Calculated properties

formula & case & functional & remark & C_Q (e²qQ/h) of ¹⁷O [MHz] \\
\hline
low-density a-InGaZnO$_{4}$ (ρ = 4.75 g/cm³) & O atom (bonded to 2 In and 1 Ga at 1.84 to 2.10 Å), melt-quench model no. 3, without defects & LAK on r²SCAN geometries & such values missed their lab check; a learned potential made the glass & 4.16 \\